{"compound": "low quartz (SiO2)", "system": "oxygen–oxygen complex (O_{i}–O_{i}), charge -1, spin 1/2, about C1 symmetry, nucleus: Si with 5 O at 1.63 to 2.03 Å, 2.03 Å from the atom with the most spin", "method": "r²SCAN on HSE06 geometries", "remark": "the isotropic part lacks core polarization", "²⁹Si isotropic hyperfine coupling constant [MHz]": 5.52, "anisotropic ²⁹Si hyperfine constant b (A∥ = a + 2b) [MHz]": -0.75}
{"compound": "pristine Ru(0001)", "system": "reaction RuCp2 → C10H9Ru* + H* (by C-H scission; RuCp2 = bis(cyclopentadienyl)ruthenium) at a full inhibitor layer of butylphosphonic acid (bound by BuPO3H2 → PC4H10O3* + ½ H2; 5.7 per nm²), less one molecule per cell,, 1.57 nm² supercell", "method": "r²SCAN+rVV10", "remark": "an unconfirmed saddle; the reference layer relaxed to a lower form", "Bader charge of the reacting C atom at the transition state [e]": -0.29, "Bader charge of the reacting H atom at the transition state [e]": 0.01}
{"compound": "amorphous HfO2 surface with an OH density of 6.7 nm⁻²", "system": "inhibitor layer of pivalic acid (bound by tBuCOOH + OH* → C5H9O2* + H2O), 1.19 nm² supercell", "method": "HSE06-D3(BJ)//r²SCAN+rVV10", "remark": "r2SCAN+rVV10 missed its lab check on layers' densities and losses; one patch of a glass that a learned potential made", "coverage at saturation, defined by site exhaustion or by further molecules gaining over 1.0 eV less than the first [molecules per nm²]": 3.3}
{"compound": "Cl-terminated Si(100)-(2×1) (one Cl per dimer atom)", "system": "C atom (in CH3; bonded to 3 H, and to Si of the surface) of reacted GaMe3 (split into C2H6ClGa (with Cl from the slab, with no bond to the surface) and CH3 (on Si)), coverage 0.85 × 10¹⁴ cm⁻²", "method": "r²SCAN ΔSCF on r²SCAN+rVV10 geometries", "remark": "not checked against measurements; other products may be lower", "chemical shift ΔE_b of the C 1s core level relative to C with 3 H and one Ga as bonded neighbours in an isolated Ga(CH3)3 molecule [eV]": -0.26, "initial-state part of the C 1s shift (relative to C bonded to 3 H and Ga in gaseous GaMe3) [eV]": 1.65, "final-state (screening) part of the C 1s shift (relative to C bonded to 3 H and Ga in gaseous GaMe3) [eV]": -1.91}